Calculated properties

BaGaAl (P6̄m2), (112̄0) surface, film 17.7 angstroms in thickness by r2SCAN+D3(BJ)-ATM -> work function 3.15 eV
Ca₄Ga₂N (I4₁/amd), (101) surface, film 9.3 angstroms in thickness by WC -> work function 1.39 eV
BaPtPdIn₂ (P4/nmm), (100) surface, film 4.7 angstroms in thickness by r2SCAN+SOC -> work function 2.87 eV
CaRh₂GaGe (I4mm), (100) surface, film 8.3 angstroms in thickness by SG4 -> work function 4.03 eV
MoPt₃Pd₃ (P6₃/m), (0001) surface, film 4.5 angstroms in thickness by vdW-DF-cx -> work function 5.43 eV
Pt₄NiAu (P4/mmm), (110) surface, film 7.8 angstroms in thickness by PBEsol -> work function 5.59 eV
CaNiPN (P4/nmm), (100) surface, film 7.2 angstroms in thickness by r2SCAN -> work function 3.22 eV
CoNi3 (R-3m), (11-20) surface, 6.1 Å film by r2SCAN -> work function 4.38 eV
AgCuIn₂Bi₂ (F222), (110) surface, film 9.7 angstroms in thickness by BEEF-vdW -> work function 4.28 eV
Pd2Ga2Al, (10-10) film, about 11 Å thick (on the ordered crystal's own axes), with Zn for the outermost Ga by HSE06 -> work function 4.28 eV
Ti5Co3Al2 (P4/mmm), (110) surface, 4.0 Å film by PBEsol+SOC -> work function 4.08 eV
MgYRh (P6̄2m), (101̄0) surface, film 12.5 angstroms in thickness by r2SCAN -> work function 2.99 eV
Co₂PtCu₂ (Immm), (110) surface, film 8.4 angstroms in thickness by HSE06 (remark: doubtful: the cells may be in different spin or electronic states, so their differences needn't come from the stated change) -> work function 4.79 eV
AuCrTe₂ (R3̄m), (112̄0) surface, film 3.9 angstroms in thickness by r2SCAN -> work function 5.32 eV
ScHfAg (Pnma), (100) surface, film 9.5 angstroms in thickness by r2SCAN+D3(BJ)-ATM -> work function 3.45 eV
ScRhAs (P6̄2m), (101̄0) surface, film 17.0 angstroms in thickness by r2SCAN+SOC -> work function 3.51 eV
V₂S₃ (R3̄c), (112̄0) surface, film 5.6 angstroms in thickness by r2SCAN (remark: doubtful: a missing or small moment may come from starting with too little spin, or none) -> work function 5.16 eV
NiBi₂O₆ (P4₂/mnm), (001) surface, film 9.8 angstroms in thickness by SOGGA -> work function 5.17 eV
NbSn₂ (I4/mcm), (101) surface, film 8.6 angstroms in thickness by PBEsol -> work function 4.32 eV
YAl (Pm-3m), (110) surface, 7.6 Å film by PBEsol -> work function 3.72 eV
Pd8Cu2In (C2/m), (001) surface, 11.8 Å film by PBEsol -> work function 4.86 eV
La8Al2Ge (C2/m), (001) surface, 13.4 Å film by PBEsol -> work function 2.85 eV
ZrSeHI (R3m), sheet, 3 layers by HLE16 (remark: doubtful) -> work function 4.25 eV
AuSn2 (C2/c), (001) surface, 4.3 Å film by vdW-DF2 -> work function 4.41 eV
MgMnAu2, (110) film, about 9 Å thick, with Cd for the outermost Mg by PBEsol -> work function 4.53 eV
Hf₂Ta₃, thin (001)-oriented layer, ~9 Å thick ({433} of the parent cubic lattice) by vdW-DF3-opt1 -> work function 3.62 eV
Ti₂TaIr, thin (110)-oriented layer, thickness ~9 Å, Rh replacing the outermost Ir atoms by BLYP -> work function 3.35 eV
TiW (Cmme), (010) surface, 9.1 Å film by r2SCAN -> work function 4.64 eV
Zr4WZn3 (P4/mmm), (110) surface, 11.8 Å film by r2SCAN+SOC -> work function 4.22 eV
Mg5NiZn4 (P4/mmm), (110) surface, 9.0 Å film by PBEsol (remark: doubtful: the cells may differ in a second way, such as a distortion that only some of them made, so their differences needn't come from the stated change) -> work function 3.86 eV
BiSb₃Se₄Te₂, phosphorus substituting for tellurium (next to 1 Bi and 5 Sb) in a sheet, 1 of 4 replaced by r2SCAN (remark: doubtful) -> work function 5.71 eV
Sc₄ZrPd₅ (P4/mmm), (101) surface, film 9.5 angstroms in thickness by r2SCAN+SOC -> work function 3.66 eV